First-principles data

r2SCAN+rVV10 predicts that Pb adatom on freestanding 1H-MoS₂ (monolayer) with one Mo atom substituted by Nb (at its final position after adsorption) (remark: this method missed its lab check) has an out-of-plane distance from the centre plane of the sheet of 3.72 Å. r2SCAN+rVV10 predicts that single H atom on free-standing 1L h-BN with a four-atom vacancy of one B plus its three first neighbours (activated complex for permeation) (remark: bonds of the sheet break open) has an out-of-plane distance from the sheet's midplane of 0.03 Å, a partial charge on H (Bader) of -0.54 e, a magnetic moment in the PAW sphere of H of 0.01 μ_B, a minimum interatomic distance d_min between guest hydrogen and the sheet's boron of 1.37 Å, a largest sheet-atom displacement of 0.38 Å and a substrate deformation energy of 1.23 eV. r2SCAN+rVV10 predicts that one Ar atom on free-standing pristine monolayer 1H-WSe2 (in its physisorption well) has an out-of-plane distance from the sheet's midplane of 5.03 Å, a partial charge on Ar (Bader) of -0.01 e, a minimum interatomic distance d_min between guest argon and the sheet's selenium of 3.85 Å, a largest sheet-atom displacement of 0.00 Å and a total magnetic moment of 0.00 μ_B. r2SCAN+rVV10 gives single Ca atom on freestanding 1H-phase MoSe₂ monolayer with both Se atoms removed from each of two neighbouring columns (at the energy maximum along the penetration reaction coordinate) an out-of-plane distance from the centre plane of the sheet of 1.96 Å, an atoms-in-molecules (AIM) charge on Ca of 1.47 e, a Hirshfeld moment on Ca of 0.11 μ_B, a net spin moment of 2 μ_B, a closest Ca–Se distance of 2.83 Å and a closest Ca–Mo distance of 3.09 Å. r2SCAN+rVV10 gives one N atom on free-standing monolayer H-phase MoS₂ with the closest cross-face pair of S vacancies (in its as-landed position) an out-of-plane distance from the sheet's midplane of 0.59 Å, a partial charge on N (Bader) of -1.28 e, a magnetic moment in the PAW sphere of N of 0.04 μ_B, a minimum interatomic distance d_min between guest nitrogen and the sheet's molybdenum of 1.94 Å, a largest sheet-atom displacement of 0.24 Å and a total magnetic moment of 1 μ_B. r2SCAN+rVV10 gives one Ca atom on defect-free freestanding single-layer 1T-ZrS₂ (at the energy maximum along the penetration reaction coordinate) an out-of-plane distance from the centre plane of the sheet of 0.15 Å, an atoms-in-molecules (AIM) charge on Ca of 1.35 e, a Hirshfeld moment on Ca of 0.00 μ_B, a net spin moment of 0.0 μ_B, a closest Ca–S distance of 2.72 Å and a closest Ca–Zr distance of 2.84 Å. r2SCAN+rVV10 predicts that one In atom on free-standing pristine graphene, at 4% biaxial tension (at the transition state for passing through) has an out-of-plane distance from the centre plane of the sheet of 1.26 Å, an atoms-in-molecules (AIM) charge on In of 1.17 e, a Hirshfeld moment on In of 0.29 μ_B, a net spin moment of 1 μ_B, a closest In–C distance of 2.12 Å and an energy cost of deforming the sheet of 12.23 eV. r2SCAN+rVV10 gives single Cs atom on suspended h-BN monolayer with a tetravacancy centred on one N whose 6 edge atoms are each terminated by one H (at its final position after adsorption) (remark: this method missed its lab check) an out-of-plane distance from the centre plane of the sheet of 3.32 Å. r2SCAN+rVV10 gives one Ne atom on free-standing graphene with a trivacancy (at the transition state for passing through) an out-of-plane distance from the sheet's midplane of 0.16 Å, a lateral distance from the defect center of 0.10 Å, a partial charge on Ne (Bader) of -0.04 e, a minimum interatomic distance d_min between guest neon and the sheet's carbon of 1.97 Å, an average in-plane displacement of the opening's nearest atoms away from the guest of 0.15 Å and a largest sheet-atom displacement of 0.71 Å. r2SCAN+rVV10 gives lone Ga adatom on a suspended 1H-MoS₂ sheet, one layer thick, where the three S columns around one ring are vacant (at its final position after adsorption) (remark: this method missed its lab check) an out-of-plane distance from the centre plane of the sheet of 2.14 Å. r2SCAN+rVV10 gives one Li atom on free-standing pristine monolayer 1H-WSe2, at 2% biaxial tension (where it lands) (remark: this method missed its lab check) an out-of-plane distance from the centre plane of the sheet of 3.11 Å. r2SCAN+rVV10 predicts that one O atom on free-standing graphene with a single C vacancy whose 3 rim atoms are replaced by N (activated complex for permeation) (remark: bonds of the sheet break open) has an out-of-plane distance from the sheet's midplane of 0.08 Å, a partial charge on O (Bader) of -1.22 e, a magnetic moment in the PAW sphere of O of 0.04 μ_B, a minimum interatomic distance d_min between guest oxygen and the sheet's carbon of 1.30 Å, a largest sheet-atom displacement of 1.12 Å and a substrate deformation energy of 5.80 eV. r2SCAN+rVV10 gives single V atom on freestanding 1H-phase WSe₂ monolayer with both Se atoms removed from each of two neighbouring columns (at the energy maximum along the penetration reaction coordinate) an out-of-plane distance from the centre plane of the sheet of 0.80 Å, an atoms-in-molecules (AIM) charge on V of 0.67 e, a Hirshfeld moment on V of 0.41 μ_B, a net spin moment of 1 μ_B, a closest V–W distance of 2.29 Å and a closest V–Se distance of 2.63 Å. r2SCAN+rVV10 gives one Ta adatom on freestanding monolayer h-BN with a single V_B, in-plane lattice expanded by 4% biaxially (at its final position after adsorption) (remark: this method missed its lab check) an out-of-plane distance from the centre plane of the sheet of 0.99 Å. r2SCAN+rVV10 predicts that isolated Zr atom on a suspended pristine InSe monolayer (at its final position after adsorption) (remark: this method missed its lab check) has an out-of-plane distance from the centre plane of the sheet of 4.38 Å. r2SCAN+rVV10 gives one Ir atom on free-standing pristine monolayer 1T-PtSe2 (at its deepest site) (remark: at its deepest site the atom has taken the place of one Pt, which it pushed off; a lower state that displaces an atom of the sheet isn't counted) an out-of-plane distance from the centre plane of the sheet of 0.37 Å, an atoms-in-molecules (AIM) charge on Ir of 0.30 e and a Hirshfeld moment on Ir of 0.26 μ_B.